Computed values

## ZnSr2O2I2, 2D sheet
r2SCAN+D4 results
CBM depth below vacuum: 3.27 eV

## CaSrBa2 (P4mm), neutral antisite barium on the calcium sublattice, 32-atom cell, from the pure elements
DFT-HSE06 results
remark: doubtful: it includes the strain energy of another functional's geometry
formation energy: 0.15 eV

## Zn4MgSe5 (I-4)
DFT-PBEsol results
m_e*: 0.11 m0

## Ti6VSb2 (P-62m), neutral N interstitial, 27-atom cell, from the pure elements
DFT (LDA) results
remark: doubtful: it includes the strain energy of another functional's geometry
formation energy: -3.71 eV

## Nb2Ta4C5 (C2/m)
DFT-r2SCAN results
minimum distance between any two atoms: 2.133 Å

## B4P2AsSb (R3m)
PET-OMat-S (machine-learned potential) results
single-crystal elastic constant C44: 102.1 GPa
Poisson's ratio (Voigt–Reuss–Hill average): 0.165
hardness (Vickers, empirical estimate): 16.88 GPa
longitudinal acoustic velocity (polycrystalline average): 7.873 km/s
transverse wave speed c_T in a polycrystalline solid: 4.986 km/s
θ_D from the mean sound velocity: 678.6 K

## Zr2Nb5C3 (R-3m), neutral Nb vacancy (site 2 of 3), 40-atom cell
SG4 results
density of states N(E) averaged over approximately E_F ± 0.4 eV: 0.755 states/eV per atom

## SnSi2Ge3C2 (Pmm2)
DFT (LDA) results
density of states N(E) averaged over approximately E_F ± 0.4 eV: 0.288 states/eV per atom

## Al3Pd (Pnma), gallium incorporated on the aluminum sublattice (9-fold site), 1 in 24
WC results
density of states N(E) averaged over approximately E_F ± 0.4 eV: 0.265 states/eV per atom

## ZrHfS2Se2 (Pm)
HISS results
remark: doubtful
m_e*: 0.60 m0

## MoNb2ZrN4 (P3m1), neutral zirconium vacancy defect, 32-atom cell, from the pure elements
r2SCAN+SOC results
remark: doubtful: it includes the strain energy of another functional's geometry
formation energy: 0.78 eV

## RuW2HfO8 (Cmm2), nitrogen incorporated on the oxygen sublattice (site 1 of 4), 1 in 16
DFT-r2SCAN results
density of states N(E) averaged over approximately E_F ± 0.4 eV: 0.293 states/eV per atom